Calculated properties

DFT-PBEsol run on Bi₂Sb₄TeSe₈, sheet finished: ΔE_mix vs. isostructural 2D Bi₂Sb₄Te₉ and 2D Bi₂Sb₄Se₉ = 12.88 meV/atom
DFT-r2SCAN run on Bi₂Sb₄Te₅Se₄, sheet finished: ΔE_mix vs. isostructural 2D Bi₂Sb₄Te₉ and 2D Bi₂Sb₄Se₉ = 11.78 meV/atom